DFT results

When the (100) surface of CaNb2O6 in Pbcn (ending in half a plane of Ca over O) is calculated with r2SCAN, the specific surface energy is 1.33 J/m².
We ran r2SCAN+rVV10 on the (110) face of beryllium tin antimonide BeSnSb2 in I-42d, No. 122 (Sb termination above BeSn) and found that its specific surface energy is 0.81 J/m².
We ran HSE06 on oxygen-vacancy-assisted migration of oxygen-site nitrogen in garnet Y3Al5O12 (q=-1) (remark: At the highest saddle the closed shell isn't the lowest electronic state; this method missed its lab check) and found that its migration energy along the [1 -1 -1] direction is 3.50 eV.
We ran r2SCAN on ScHf4N5 in R-3m and found that its nearest-neighbour Hf–N distance is 2.24 Å and its nearest-neighbour Sc–N distance is 2.27 Å.